amorphous SiO2 surface with OH at an areal density of 4.1 nm⁻², Si atom (in C6H16NSi; bonded to 2 H and N, and to O of the surface) of reacted SiH3(NiPr2) (split into C6H16NSi (on O) and H (on Si)), θ = 0.69 nm⁻² by PBEsol ΔSCF on r2SCAN+rVV10 geometries (remark: not checked against measurements; one small patch, and a learned potential made the glass; the surface is metastable, as it has a lower form; other products may be lower) -> Si 2p3/2 core-level shift with respect to gaseous SiH3(NiPr2) (its Si bound to 3 H and N) 1.00 eV
M-phase (P21/c) Hf0.5Zr0.5O2 (111) film with 5 layers of metal ions and vacuum on both sides, plane-by-plane Hf/Zr alternation, 1 × (3 O exchanged for 2 N) per surface, cell area 49 Å² by r2SCAN+rVV10 (remark: not checked against measurements) -> bulk-referenced out-of-plane strain between cation planes 1 and 2 (labeled from the higher-vacuum-level side) -1.0 %, bulk-referenced out-of-plane strain between cation planes 2 and 3 (labeled from the higher-vacuum-level side) 0.0 %, bulk-referenced out-of-plane strain between cation planes 3 and 4 (labeled from the higher-vacuum-level side) 0.2 %, bulk-referenced out-of-plane strain between cation planes 4 and 5 (labeled from the higher-vacuum-level side) -2.5 %
one Al atom replacing Hf in the W(001)/o-Hf0.5Zr0.5O2/W(001) structure, 7.5×10¹³ defects/cm² in orthorhombic Hf0.5Zr0.5O2, on a site with 6 O neighbors, 3.1 Å from the electrode's surface plane at interface 1 by r2SCAN (remark: one site in one model; not checked against measurements) -> ΔHf at the electrode Fermi level vs. fcc Al and hcp Hf 2.07 eV
amorphous InGaZnO4 (cooled at 270 K/ps), Zn atom (bonded to 6 O at 2.03 to 2.37 Å), defect-free, quenched sample 4 by LAK on r2SCAN geometries (remark: such values missed their lab check; a learned potential made the glass) -> ⁶⁷Zn quadrupole coupling C_Q (eQV_zz/h) 12.0 MHz